r2SCAN meta-GGA run on tetrapalladium sulfide [P-42_1c], (100) facet (remark: perhaps lowered by a distortion) finished: surface energy = 1.20 J/m2
r2SCAN meta-GGA run on NiPd3Cu2In2 [C2/m], (010) facet, without spin polarization finished: surface energy = 1.49 J/m2